Calculated properties

## ordered W0.5Mo0.5Te2, 2D form
optB88-vdW results
E_vac − E_CBM: 3.77 eV

## Al2TeO6 (space group Cmmm, No. 65)
DFT (PBE) results
energy difference ΔE with respect to the P42/mnm ordered configuration: 77.98 meV per atom
hole effective mass m_h* harmonically averaged over directions: 2.621 m0

## 6H-zinc monosulfide, ε_[0001] = -3%, uniaxial
DFT (PBE) results
softest optical mode frequency at q = 0 (negative if unstable): 41.62 cm⁻¹
mean electronic dielectric constant ε_∞: 5.932
measured: unstrained ZnS (phase not stated): electronic permittivity 5.13

## Ga3Zn (space group Pm-3m, No. 221)
PET-OMat-S (machine-learned potential) results
softest optical mode frequency at q = 0 (negative if unstable): 57.62 cm⁻¹